First-principles data

With r2SCAN, we obtain for ordered Zr$_{0.5}$Ti$_{0.5}$Ir in Cmcm, No. 63 (remark: metallic, and in good metals electrons carry most of the heat) a K/G of 3.23, a longitudinal sound velocity v$_L$ of 4.75 km s⁻¹, a transverse acoustic velocity of 2.22 km s⁻¹, a Debye velocity of 2.50 km s⁻¹, a θ$_D$ of 292 K and a theoretical minimum κ$_L$ of 0.78 W/m-K.
Calculations on B19′ ZrCu martensite with r2SCAN yield a width of the photon-energy range with hyperbolic dispersion of 0.00 eV and an average interband ε₂ between 800 and 2500 nm of 49.
Calculations on AmAt$_2$·2H$_2$O in C2/c, No. 15 with r2SCAN yield a magnetization M of 0.78 μB/atom.
With r²SCAN+rVV10, we obtain for GaC3H7S2 in P-1 a shortest C–H bond length of 1.09 Å, a shortest C–S bond length of 1.83 Å and a shortest Ga–C bond length of 1.94 Å.
With r2SCAN, we obtain for Ni$_8$B$_2$As in C2/m, No. 12 a mean Bader basin volume V$_{Bader}$ of Ni of 10.1 Å^3, a mean Bader basin volume V$_{Bader}$ of B of 7.3 Å^3 and a mean Bader basin volume V$_{Bader}$ of As of 14.5 Å^3.
With r2SCAN, we obtain for Fe$_3$InSn$_2$ in P6/mmm, No. 191 a DOS at the Fermi level (SOC included) of 0.40 per eV per atom.
In the lab, SnS (herzenbergite, Pnma) shows a formation enthalpy of -24 kcal/mol. With r²SCAN+rVV10, we obtain for tin monosulfide in R3m, No. 160 a formation energy of -0.43 eV per atom.
Calculations on MgZnMnO4 in Imma with HSE06 yield a computed bandgap energy of 2.97 eV.
With r²SCAN+U, we obtain for KAg2CeI6 in R-3 a formation energy of -1.11 eV per atom.
Calculations on LaAgZn2 in Pnma with r2SCAN yield a cell volume per atom of 20.8 Å^3/atom.
Calculations on Tl$_2$PbHg$_2$Se$_4$ in C2/m, No. 12 with r²SCAN+rVV10 yield a computed SOC-corrected minimum direct gap of 0.89 eV.
With r²SCAN+rVV10, we obtain for SrCaCdP$_2$ in Cmc2$_1$, No. 36 a formation energy of -1.12 eV per atom.